Simulation summary

| crystal | case | theory | remark | result |
|---|---|---|---|---|
| bare (0001)-oriented β-Si₃N₄ surface | C atom (in C2F3; bonded to 2 F and C, and to Si of the surface) of reacted hexafluorobutadiene (split into C2F3 (on N and Si), C2F2 (on N and Si) and F (on Si)), coverage 0.67 per nm² | PBEsol ΔSCF on r²SCAN+rVV10 geometries | not checked against measurements; the surface is metastable, as it has a lower form; other products may be lower; less sure, as electrons probably drifted into a level that the hole pulls down | C 1s binding energy minus that of C bonded to 2 F and C in gaseous C₄F₆ -1.48 eV |
| solid Zn(C8H14NO)2 (C8H14NO has SMILES CCCN=C(C)C=C(C)[O-]) | molecular crystal, space group C2, 2 formula units per primitive cell | PBE0-D4//rev-vdW-DF2 | the same calculation in rev-vdW-DF2 missed its lab check on differences between like compounds; melting and decomposition are ignored; this method overstates metal-organics' vapor pressures, on average over tenfold | log10 vapour pressure (Pa) at 25 °C -2.7; log10 vapour pressure (Pa) at 125 °C 2.7; log10 vapour pressure (Pa) at 175 °C 4.4; log10 vapour pressure (Pa) at 225 °C 5.8; temperature at which the vapour pressure of the solid reaches 1 Torr 385 K |
| the transition state of the gas-phase protolysis Nb(CH3)3Cl2 + HCOOH → Nb(HCOO)(CH3)2Cl2 + CH4 | singlet path | ωB97X-D3(BJ) | - | absolute value of the imaginary frequency 879 cm^-1; Σq_Hirshfeld (atoms of reactant 1) -0.02 e |
| C-type O₃Y₂ | Ge_Y-Va_O, in its lowest form at each charge | DD-r²SCAN | not checked against measurements | charge-state transition level (1+/1−) referenced to the VBM 5.10 eV; pressure coefficient of the (+1/-1) transition level relative to the valence band maximum 28 meV/GPa; pressure coefficient of the (+1/-1) transition level relative to the conduction band, as depth below the CBM 1 meV/GPa |
| Ag substituting for Cu at the coincidence interface of Al-terminated θ-CuAl2(001) with two sheets of graphene | one solute atom per 1.08 nm², matched at 3:20 surface cells, rotated by 15°, graphene strained by 3.5% and -0.4% | RPBE+D4 | the same calculation in r2SCAN missed its lab check; an idealized interface, with no sites tried inside the graphene; its dispersion energy is unsure; its electronic state is unsure | effect of solute on work of separation, per solute atom, Rice-Wang (positive = cohesion-enhancing, negative = embrittling), CuAl₂-side fracture surface carrying the solute 0.11 eV |
| anion-substituted WZ Al₀.₆₇Sc₀.₃₃N ([As] = 8.33% of anions) | stress-free, one quasi-random Al32Sc16N44As4 cell | HSE | - | stiffened longitudinal acoustic velocity along c 8.79 km s⁻¹ |
| initially clean W(110) carrying 14.2 O per square nanometre | one impact of a neutral 15 eV Ar atom, incident along the normal, on a line that passes 1.43 Å from O 1.2 Å above the top and 1.75 Å from O 1.2 Å above the top, slab at 0 K, depths below the host's highest atom, negative above it | r²SCAN molecular dynamics | one trajectory, not a mean | ΔPE at 1.3 fs -0.04 eV; ΔPE at 8.9 fs 0.10 eV; ΔPE at 16.6 fs 1.27 eV; ΔPE at 26.2 fs 5.78 eV; ΔPE at 43.8 fs 11.65 eV; ΔPE at 45.7 fs 11.12 eV |
| aqueous oxidation of the Si-Si bond of SiH(NH2)2-SiH3 (a cluster model of silicon-rich nitride) by HO2⁻ | 3 further explicit waters, etchant at 1 mol/L, an alternative to the lowest path found, multistep oxidation | DLPNO-CCSD(T)/CBS//B3LYP-D4 plus ωB97M-V/SMD solvation | this method missed its lab check | Gibbs energy of activation at 25 °C taken as the largest increase from the reactants or any preceding minimum 40.2 kJ/mol |
| reaction 3 MoI4(g) + 2 SiH3N(CH3)2(g) → Mo3Si(s) + SiI4(g) + 2 CH3NCH2(g) + 8 HI(g) | - | ωB97M-V with measured sublimation enthalpies and rev-vdW-DF2's formation energy of the solid | this method missed its lab check | 298 K reaction enthalpy -2.14 eV |
| amorphous In₂O₃ | In atom (bonded to 6 O; 3.94 Å from the defect) at an O vacancy holding two H (charge +2; as one H on metal and a hydroxyl; the missing O was bonded to 4 In; nearest metals In at 2.1 Å, In at 2.1 Å, In at 2.4 Å, In at 2.6 Å and In at 3.5 Å) | LAK on r²SCAN geometries | such values missed their lab check, which had only other elements; a learned potential made the glass | indium-115 quadrupolar coupling C_Q -118 MHz |
| short-circuited Mo(110)/Pca2_1-Hf₀.₅Zr₀.₅O₂(001)/Mo(110) heterostructure | 8 cation planes thick, ordered alloy, bcc Mo strained to fit the film, abrupt single-domain model, polarization counted from cubic fluorite, with W in place of all the outermost cations and 1 O added for each outermost cation at its top interface | LDA on r²SCAN+rVV10 geometries | not checked against measurements; such voltages were far off in lab checks, mostly with the wrong sign | built-in potential at zero displacement field (top minus bottom electron barrier) 0.52 V |
| magnesium oxide (MgO) | F_O-Sc_Mg, in its lowest form at each charge | HSE | the spin is unsure; not checked against measurements | charge-state transition level (1+/0) referenced to the VBM 6.39 eV; pressure coefficient of the (+1/0) transition level relative to the valence band maximum 32 meV/GPa; pressure coefficient of the (+1/0) transition level relative to the conduction band, as depth below the CBM 32 meV/GPa |